DFT results

* CuPt-ordered InGaSb2 (space group R3m), +1% uniaxial strain along [11-20]: HSE06+SOC (remark: doubtful: the step to a band edge, which was taken from another method's bands, may not hold here) calculated band gap 0.00 eV [experiment: unstrained Ga0.5In0.5Sb (alloy, F-43m): band gap = 0.43 eV]
* ordered CaTe0.5Se0.5 (space group P4/nmm): DFT-PBEsol calculated band gap 1.36 eV
* Al5P3As2 (space group I-4m2): hybrid DFT (HSE06) calculated band gap 2.16 eV
* ScGe2SbTe5 (space group P3m1): DFT (r2SCAN) calculated band gap 0.37 eV
* BaCaZr2O6 (space group P4/mmm), on the lattice of SrCaZr2O6: DFT (r2SCAN) calculated band gap 3.80 eV
* Ge5Si3C2 (space group Cm): r²SCAN+SOC calculated band gap 0.00 eV
* ordered CdS0.5Se0.5 (space group P3m1): HSE06@PBE calculated band gap 1.48 eV
* half-Heusler NiTiGe: GW (G0W0 from LDA) calculated band gap 0.98 eV